Computed values

- gas-phase dissociation Ru(dmbd)(CO)2 → Ru(CO)2 + dmbd, dmbd: 2,3-dimethylbutadiene: ωB97M-V//ωB97X-D3(BJ) (remark: not checked against measurements) D_0 2.75 eV
- single Ru atom on freestanding monolayer 1H-MoTe2 with an O_Te substitutional defect in the upper face: r²SCAN+rVV10 (remark: not checked against measurements; a trap on the path costs more to leave; from below, a trap on the path costs more to leave; assumes that the spin changes freely) energy barrier for penetration through the sheet from above, measured from the landing site 1.53 eV, Eb(bottom→top) through the sheet, referenced to the landing site 0.30 eV
- (2×1)-reconstructed Si0.5Ge0.5(100) surface with each dimer atom capped by a single hydrogen atom, reaction Si-H* + Hf(NMe2)4 → Si-Hf(NMe2)3* + HNMe2 (ligand exchange on a hydrogen-ended surface), lateral cell area of 1.22 nm²: r²SCAN+rVV10 (remark: one random arrangement of the alloy) r(Hf-Si), bond formed, in the product geometry 2.76 angstrom
- single Pd adatom on freestanding graphene with a six-atom vacancy where one complete ring is removed: rev-vdW-DF2 on r²SCAN+rVV10 geometries (remark: the same calculation in r2SCAN+rVV10 missed its lab check) adsorption energy at the most stable site, relative to the isolated atom (positive = bound) 6.76 eV, energy at the global minimum site vs. adatom on the pristine sheet -5.46 eV
- the transition state in the aqueous cleavage of the Ge-Si bond of GeHF2-SiH3 (a cluster model of SiGe) by HF, 3 further explicit waters, etchant at 1 mol/L, direct path with no adduct; at this point: Ge-F forms, Ge-Si breaks and 3 H transfers: B3LYP-D4/C-PCM r(Ge–Si_leaving) 2.646 angstrom, imaginary frequency (absolute value) 1192 1/cm, d(Ge–F) of the forming bond 1.878 angstrom, angle between the incoming and leaving groups at the reaction center 82 deg
- clean (100)-oriented tungsten surface, one impact of a neutral 15 eV He atom, normally incident, aimed 1.41 Å from one top-layer W atom and 1.74 Å from another, substrate temperature 0 K, depths relative to the highest substrate atom, negative above it: r²SCAN molecular dynamics (remark: one trajectory, not a mean) distance from the projectile to the nearest atom at 0.5 fs 3.52 angstrom, distance from the projectile to the nearest atom at 2.9 fs 2.93 angstrom, distance from the projectile to the nearest atom at 5.4 fs 2.38 angstrom, distance from the projectile to the nearest atom at 7.8 fs 1.90 angstrom, distance from the projectile to the nearest atom at 10.5 fs 1.55 angstrom, distance from the projectile to the nearest atom at 13.5 fs 1.53 angstrom
- cubic scandium oxide (Ia-3), P_O: hybrid DFT (HSE06) distance between P and its nearest neighbor Sc in the -1 charge state 2.31 angstrom, P dopant offset from the lattice site at q = -1 0.45 angstrom
- SiCl4 adsorption on fluorinated bixbyite In2O3(111), F coverage 10.1 nm⁻², coverage 0.56 × 10¹⁴ cm⁻², molecular state: rev-vdW-DF2//r²SCAN+rVV10 (remark: not checked against measurements; one of several forms of this termination; at best metastable, as a reacted form is lower in r2SCAN+rVV10; a bond of the surface opens) E_slab+ads − E_slab − E_ads,free -0.40 eV
- N on O's site in amorphous In-Ga-Zn oxide (In:Ga:Zn = 1:1:4), at an O site originally bonded to Zn at 1.94 Å, Zn at 1.99 Å, Zn at 2.01 Å, Zn at 2.02 Å, Fermi level at the conduction band minimum, against ½N2 and ½O2: DFT (r2SCAN) (remark: a learned potential made the glass; not checked against measurements, and a related check on crystals missed; one site in one model; may include the glass's own relaxation; in a larger cell the conduction band may take its electrons) E^f (q = -1) 3.95 eV
- substitutional Ge at a site 2.3 Å below the Ru(10-11) surface: r²SCAN+rVV10 on rescaled rev-vdW-DF2 geometries (remark: the same calculation in rev-vdW-DF2 missed its lab check on pure metals) substitution energy of Ge for Ru relative to bulk Ge and bulk Ru 0.36 eV, E_segr from a like site at 4.4 Å depth to this site (negative if exothermic) 0.18 eV
- surface decomposition of SiI2* to SiI* + I* on the Si termination of NbSi2(10-12): harmonic transition-state theory on rev-vdW-DF2 (remark: this method missed its lab check on barriers) log10 of the reactive sticking coefficient at 300 °C 0.0
- a-TiO2 (4.1 OH/nm²), reaction O-[C3H9Si]* + Ti(NMe2)4 → O-Ti(NMe2)3* + [C3H9Si]NMe2 (Ti(NMe2)4 = tetrakis(dimethylamido)titanium) at a full inhibitor layer of (dimethylamino)trimethylsilane (bound by SiMe3(NMe2) + H* → SiC3H9* + C2H7N; 3.4 per nm²), slab cell with a surface area of 1.46 nm²: rev-vdW-DF2//r²SCAN+rVV10 (remark: not checked against measurements; one patch of a glass that a learned potential made) ΔE, separated reactants → adsorbed products 0.66 eV
- Ga-Zn-O in the amorphous phase (Ga:Zn at. ratio 1:1), O atom (bonded to 3 Ga and 1 Zn; to 2 Ga and 1 Zn without the defect; 2.18 Å from the defect) at an O vacancy (charge +2; the missing O was bonded to 2 Ga and 1 Zn; nearest metals Ga at 1.9 Å, Ga at 2.0 Å, Zn at 2.2 Å, Zn at 3.1 Å and Ga at 3.2 Å): DFT (r2SCAN) (remark: such values missed their lab check; a learned potential made the glass) ¹⁷O quadrupolar coupling constant C_Q -3.33 MHz, electric-field-gradient (EFG) asymmetry η 0.47
- rearranged form of amorphous SiO2 with F, one impact of a neutral 35 eV Ar atom, incident along the normal, on a line that passes 0.56 Å from F 1.4 Å below the top and 0.92 Å from Si 2.3 Å below the top, slab at 0 K, at the moment of the greatest force on the projectile: PBEsol on r²SCAN geometries (remark: not checked against measurements; one trajectory, not a mean; a learned potential made the glass) relative potential energy (reference: substrate at rest, projectile far from the surface) 11.01 eV
- the reaction Al(C2H5)2(CH3O)* → Al(C2H5)(CH3O)* + C2H5* on Al-terminated Al3Ta(110): RPBE//rev-vdW-DF2 (remark: this method puts whole depositions too far uphill) reaction energy E_rxn, non-interacting separate adsorbates -0.09 eV
- GaAl7N8 (Cm), interstitial Mo, an ordered alloy: r²SCAN with HSE06 band edges (remark: a lower state may be missing; the guest may have taken a host atom's site) highest thermodynamically stable charge state 5 e